First-principles data

formula, system, functional, remark, result
gaseous NiCl2(tmeda)⁻, "rearranged, anion of: dichloro(tetramethylethylenediamine)nickel", ωB97M-V//ωB97X-D3(BJ), -, 2S+1 (ground state) 2
gaseous Mo(C2H5)2Cl2, -, ωB97M-V//ωB97X-D3(BJ), -, multiplicity of the electronic ground state 3
gaseous CrO(OH)Cl2I, -, ωB97M-V//ωB97X-D3(BJ), hybrids probably favor this open-shell state too much, multiplicity of the electronic ground state 3
gaseous Ru(NH2)2Cl2(CO)2, -, ωB97M-V//ωB97X-D3(BJ), -, multiplicity of the electronic ground state 1
gaseous CoHCl2I, -, ωB97M-V//ωB97X-D3(BJ), "spin-contaminated; a species has a lower, rearranged form", multiplicity of the electronic ground state 2
gaseous Cr(CO)4(NMe3)⁺, cation of: tetracarbonyl(trimethylamine)chromium, ωB97M-V//ωB97X-D3(BJ), a ground state's spin is unsure, 2S+1 (ground state) 4